First-principles data

Within r2SCAN+D3(BJ), a sheet of Bi2STeI2 (space group Pm) (2 layers) is found to have an electron effective mass of 0.26 m_0.

Within HSE12, PbSnSTe(010) surface (space group P2$_{1}$/m) (thickness t = 6.5 Å) is found to have an E$_{vac}$ − E$_{VBM}$ of 4.77 eV.

Within rVV10, Sc$_{2}$Ge$_{3}$S$_{3}$Te$_{3}$ (space group R3m) is found to have an electronic density of states near the Fermi level (within about 0.4 eV) of 0.309 states/eV per atom.

Zr$_{4}$NiGe(100) surface (space group I422) (thickness t = 9.7 Å) was studied in HSEsol, where its workfunction equals 2.98 eV.